- otherwise H-terminated 3C-SiC(001)-(2×1), band of the Si-H stretch of SiH bonded to two C and Si (one mode per cell) at the reacting site after the step C2H2(g) → C2H2* (at the two atoms of one dimer (bare Si and bare Si)), A_cell = 1.5 nm²: r2SCAN+rVV10 (remark: not checked against measurements; the product may have lower forms) IR intensity per cell from the dynamic dipole normal to the surface 16 km/mol
- MgO, Fe-for-Mg substitution, charge -1, spin 3/2, about D2h symmetry, nucleus: Fe with 6 O at 2.22 to 2.23 Å, part of the defect and with the most spin: DD-PBE0 on HSE06 geometries (remark: transition-metal guests' couplings missed their lab check; the orbital term is left out, and may be large) isotropic hyperfine constant a of iron-57 -23.0 MHz, anisotropic ⁵⁷Fe hyperfine coupling constant b (A∥ = a + 2b) -3.72 MHz
- near-interface oxygen vacancy in the Al2O3/As-terminated In0.5Ga0.5As(001) stack, 1.3 Å into the amorphous Al2O3 from interface 2, the lower As-terminated (001) face of In0.5Ga0.5As against Al2O3, at a site bonded to 3 Al: HSE06 hybrid DFT (remark: one site in one model; includes a wider rearrangement of the stack; not converged with the cell's size; a lower structure may be missing; this method missed its lab check) U_eff = E(q+1) + E(q−1) − 2E(q) at q = +1 -1.60 eV
- Cl diffusion along the coincidence interface of Mo(110) with Ru(0001), 15:16 surface cells in registry, relative rotation 24.7°, ruthenium strained by 3% and 0.9%: DFT (PBEsol) (remark: the same calculation in r2SCAN missed its lab check; an idealized interface) Arrhenius activation energy for diffusion along [-111], including any point-defect formation term 3.03 eV, Arrhenius activation energy for diffusion along [1-12], including any point-defect formation term 3.03 eV, activation energy difference relative to bulk diffusion, along the easiest direction -0.13 eV, activation energy of the triple product sδD_gb minus that of bulk diffusion (easiest direction) -1.31 eV